Calculations on the reaction O-Si(OEt)3* + H2O + H2O → O-Si(OH)(OEt)2* + EtOH + H2O (co-reactant's ligand exchange; following O-H* + Si(OEt)4 → O-Si(OEt)3* + EtOH; the grafted Si is bonded to one O of the surface) on α-cristobalite SiO₂(101) surface with a single-silanol density of 4.9 nm⁻² (1.63 nm² cell) with transition-state theory on r2SCAN+rVV10 (remark: this method missed its lab check on barriers; a lower path may exist) yield a base-10 logarithm of the rate constant (s⁻¹) at 100 °C, with the adsorbed state as the initial state of -6.0, a base-10 logarithm of the rate constant (s⁻¹) at 200 °C, with the adsorbed state as the initial state of -2.3, a base-10 logarithm of the rate constant (s⁻¹) at 300 °C, with the adsorbed state as the initial state of 0.0 and a base-10 logarithm of the rate constant (s⁻¹) at 400 °C, with the adsorbed state as the initial state of 1.7.